Calculated properties

With r2SCAN+rVV10, we obtain for the band of the wag of CH2 bonded to C and N (mixed with the twist of CH2 bonded to C and N; 2 modes per cell) at the reacting site after the step O-SiMe3* + SiH2(NEt2)2 → O-SiH2(NEt2)* + SiMe3(NEt2) (earlier: SiMe3(NMe2) binds at O-H and loses NMe2 as HNMe2) on α-cristobalite SiO2(101) with 4.9 single silanols per nm² (1.6 nm² cell) (remark: not checked against measurements; the product may have lower forms) an IR intensity per cell with the field normal to the surface of 3.6 km/mol.
Calculations on the band of the symmetric C-H stretch of CH3 bonded to In (2 modes per cell) at the reacting site after the step InMe3 → InMe2* + Me* on bare ruthenium (0001) substrate (1.0 nm² cell) with rev-vdW-DF2 (remark: not checked against measurements; the product may have lower forms) yield an IR intensity per cell with the field normal to the surface of 14 km/mol.